First-principles data

We ran DFT-r2SCAN on orthorhombic ordered K₀.₅Na₀.₅AuTe in Ibam, no. 72 and found that its ε$_{inf}$ is 5.70, its frequency of the lowest Γ-point optical mode is 23 cm^-1 and its maximum phonon frequency ω$_{max}$ at Γ (with NAC) is 207 cm^-1. We ran DFT-r2SCAN on TaRbB$_2$O$_6$ in Ima2 and found that its ε$_{inf}$ is 3.14, its min. optical phonon freq. is -41 cm^-1, its maximum phonon frequency ω$_{max}$ at Γ (with NAC) is 1525 cm^-1, its highest principal index of refraction is 1.79 and its largest principal value of Z*(Ta) is 9.12 e. When LiNaS in P6$_3$/mmc is calculated with DFT-r2SCAN, the ε$_{inf}$ is 3.68. We ran DFT-r2SCAN on NbP$_5$O$_{15}$ in P1 and found that its ε$_{inf}$ is 2.87, its min. optical phonon freq. is 58 cm^-1, its maximum phonon frequency ω$_{max}$ at Γ (with NAC) is 1378 cm^-1 and its inverse effective dielectric constant (1/ε$_∞$ − 1/ε_0) is 0.228. When BaI2 in P-62m is calculated with DFT-r2SCAN, the ε$_{inf}$ is 4.14. We ran DFT-r2SCAN on Rb2BiReO6 in R3m and found that its ε$_{inf}$ is 3.05, its frequency of the lowest Γ-point optical mode is -70 cm^-1 and its maximum phonon frequency ω$_{max}$ at Γ (with NAC) is 915 cm^-1. We ran DFT-r2SCAN on LaICl$_2$ in P2$_1$/m and found that its ε$_{inf}$ is 4.30. When Ca$_3$PN in R$\bar{3}$c is calculated with DFT-r2SCAN, the ε$_{inf}$ is 6.82, the frequency of the lowest Γ-point optical mode is -14 cm^-1 and the maximum phonon frequency ω$_{max}$ at Γ (with NAC) is 495 cm^-1. When Zn$_3$Li$_4$Na$_3$Cl$_{13}$ in P6$_3$ is calculated with DFT-PBEsol, the ε$_{inf}$ is 2.68, the frequency of the lowest Γ-point optical mode is 32 cm^-1, the maximum phonon frequency ω$_{max}$ at Γ (with NAC) is 436 cm^-1 and the average frequency of the IR-active modes is 97 cm^-1. We ran DFT-r2SCAN on VBiSr$_2$O$_6$ in Cmc2$_1$ and found that its ε$_{inf}$ is 3.64, its frequency of the lowest Γ-point optical mode is 66 cm^-1, its maximum phonon frequency ω$_{max}$ at Γ (with NAC) is 875 cm^-1 and its average frequency of the IR-active modes is 142 cm^-1. We ran DFT-r2SCAN on MgSbSe2I in C2/m and found that its ε$_{inf}$ is 8.08. When Ir$_2$CdTe$_4$ in Fd$\bar{3}$m is calculated with DFT-r2SCAN, the ε$_{inf}$ is 14.40. When YBiCu2S4 in P3m1 is calculated with DFT-PBEsol, the ε$_{inf}$ is 13.80, the frequency of the lowest Γ-point optical mode is 29 cm^-1, the maximum phonon frequency ω$_{max}$ at Γ (with NAC) is 350 cm^-1 and the ν(Cu) for oscillation in unison with its own images is 121 cm^-1. We ran DFT-r2SCAN on RbCaIrH6 in P63mc and found that its ε$_{inf}$ is 3.30, its frequency of the lowest Γ-point optical mode is 33 cm^-1, its maximum phonon frequency ω$_{max}$ at Γ (with NAC) is 2078 cm^-1 and its average frequency of the IR-active modes is 116 cm^-1. We ran DFT-PBEsol on Bi$_2$RbF$_7$ in Pmmn and found that its ε$_{inf}$ is 2.86, its frequency of the lowest Γ-point optical mode is 21 cm^-1, its maximum phonon frequency ω$_{max}$ at Γ (with NAC) is 445 cm^-1, its birefringence in the static limit is 1.99 and its lowest polar phonon frequency is 40 cm^-1. We ran DFT-r2SCAN on V$_3$LuSm$_2$O$_{12}$ in I4$_1$/a and found that its ε$_{inf}$ is 4.65, its min. optical phonon freq. is 57 cm^-1, its maximum phonon frequency ω$_{max}$ at Γ (with NAC) is 918 cm^-1 and its Reststrahlen band width (Re ε < 0) within 770–1250 cm⁻¹ is 106 cm^-1.